Calculated properties

Crystal & Symmetry & Functional & Result \\
\hline
BaY2ZnS5 & I4/mcm, tetragonal & r2SCAN + spin-orbit coupling & Eg (r2SCAN+SOC) 1.51 eV \\
8H-BaMnO3 & - & r2SCAN+U & E_f -2.5 eV/atom \\
SrCaCu4Al2 & P-6m2 & DFT (r2SCAN) & Sr-4d N(EF) per eV per Sr atom 0.48; Ca-3d N(EF) per eV per Ca atom 0.33; Cu-3d N(EF) per eV per Cu atom 0.097; Al-3p N(EF) per eV per Al atom 0.64 \\
BaPdInGa & R3m & DFT (r2SCAN) & E_f -0.6 eV/atom \\
LaRh2Bi2 & P2_1/m, monoclinic & DFT (r2SCAN) & absorption cross section per particle volume (C_abs/V) for a small sphere immersed in water, 400 to 700 nm 18 μm²/μm³; absorption cross section per particle volume (C_abs/V) for a small sphere immersed in water, 700 to 1350 nm 7.5 μm²/μm³ \\
Be3(PO4)2·2H2O & C2/c, monoclinic & DFT (r2SCAN) & G-modulus 40.8 GPa; Young modulus 98.7 GPa; Poisson coefficient 0.21; calculated density 2.43 g cm⁻³; B 49.8 GPa; universal anisotropy 1.7 \\
CrSbBr6 & C2, monoclinic & r2SCAN+U+rVV10 shifted to the HSE06 gap & n∞ 2.27; optical dielectric constant 5.15; refractive index n (λ = 589 nm) 2.43; static electronic birefringence 0.102; refractive-index anisotropy at 589 nm 0.117; E_onset (direct absorption, α = 1/μm) 2.38 eV \\
Y6Te2Se & C2/m, monoclinic & r2SCAN+rVV10 & 4d orbital population per Y atom (occupied states) 2.2; centre of gravity of the occupied Y 4d states with respect to the Fermi energy -1.75 eV; 5s orbital population per Te atom (occupied states) 1.6; centre of gravity of the occupied Te 5s states with respect to the Fermi energy -12.61 eV; 5p orbital population per Te atom (occupied states) 4.4; centre of gravity of the occupied Te 5p states with respect to the Fermi energy -4.40 eV \\
KCdMnCl5 & C2/c, monoclinic & hybrid DFT (HSE06) & theoretical electronic band gap 4.6 eV \\
BaAg2Ta2O7 & I4/mmm & DFT (r2SCAN) & mean Bader atomic volume of silver 19.0 Å^3; mean Bader atomic volume of barium 20.1 Å^3; mean Bader atomic volume of tantalum 9.2 Å^3; mean Bader atomic volume of oxygen 13.4 Å^3 \\
Ga3Bi & P4mm, tetragonal & DFT (r2SCAN) & mean Bader atomic volume of gallium 20.0 Å^3; mean Bader atomic volume of bismuth 30.6 Å^3 \\
ScZr3 & Imm2, orthorhombic & DFT (r2SCAN) & imaginary dielectric function ε2 (interband only) at 0.5 eV 74; imaginary dielectric function ε2 (interband only) at 0.75 eV 56; imaginary dielectric function ε2 (interband only) at 1 eV 41; imaginary dielectric function ε2 (interband only) at 1.25 eV 30; imaginary dielectric function ε2 (interband only) at 1.5 eV 28; imaginary dielectric function ε2 (interband only) at 2 eV 29 \\